Computed values

Formula  Space group  Method  Remark  Result
α-MgH₂  -  r2SCANh  -  energy to give off H2 0.82 eV per molecule; mass that the first step gives off as H2 7.66 %
SrMg₂RuH₈  P3̄m1  r2SCAN  -  energy to give off H2 0.97 eV per molecule; mass that the first step gives off as H2 1.23 %
MgBe2H6  P21/c  r2SCAN  the crystal is unstable  energy to give off H2 0.22 eV per molecule
LiAlH₄  Pban  r2SCAN  the crystal is unstable  energy to give off H2 -0.07 eV per molecule